DFT results

Bi2RuFeO6 (P4/mmm), at 8 GPa | HSEsol | calculated electronic band gap: 0.00 eV
Co2NiSi6 (P-3m1), at 2 GPa | GFN1-xTB (tight binding) | atomic volume: 13.8 Å3/atom
HfSnS2Se2, two-dimensional (2D) nanosheet, -1.5% in-plane uniaxial strain perpendicular to the shortest lattice vector | GGA-PBEsol | WF: 5.86 eV
Al3P2As (P3m1), uniaxial strain ∥ [0001]: +1.5% | GGA-PBE | atomic volume: 22.0 Å3/atom